Simulation summary

When Lu$_{6}$Ni$_{2}$Sn [Immm] (r2SCAN structure, axes a < b < c) is calculated with HSE, the ρλ along the a axis at constant λ is 47.6 ×10⁻¹⁶ Ω m², the (ρ₀λ)_b, constant mean free path is 72.8 ×10⁻¹⁶ Ω m², the resistivity–mean free path product for transport along c, constant-λ approximation is 74.4 ×10⁻¹⁶ Ω m² and the resistivity scaling figure of merit ρλ (constant-λ approximation, from orientation-averaged σ) is 62.3 ×10⁻¹⁶ Ω m².
When AlCl3 on clean monoclinic ZrO2(001) (coverage 0.93 per nm², intact) is calculated with HSE06-D3//r²SCAN+rVV10 (remark: not checked against measurements; the surface is metastable, as it has a lower form; at best metastable, as a reacted form is lower in r2SCAN+rVV10), the adsorption energy relative to ½ Al$_{2}$Cl$_{6}$ is -3.19 eV.
When a Ga atom (bonded to 4 O at 1.80 to 1.84 Å) in Ga$_{2}$O$_{3}$ (amorphous) (defect-free, quenched sample 4) is calculated with HSE06 on r²SCAN geometries (remark: such values missed their lab check; a learned potential made the glass), the quadrupole interaction constant C_Q of the ⁷¹Ga nucleus is 14.2 MHz.
We ran r²SCAN+rVV10 on a surface W atom (bonded to 10 W, and to N and Sn of the adsorbate; 0.1 Å above the adsorbate-free surface's top heavy atom; one of 3 alike) beside reacted Sn(NMe2)4 (split into C4H12N2Sn (on W) and 2 × C2H6N (on W)) on bare W(110) (coverage 0.88 per nm²) (remark: other products may be lower) and found that its length of the shortest tungsten–tungsten bond is 2.69 angstrom, its length of the longest tungsten–tungsten bond is 3.26 angstrom, its W(surface)-N(adsorbate) bond distance is 2.29 angstrom and its W(surface)-Sn(adsorbate) bond distance is 3.09 angstrom.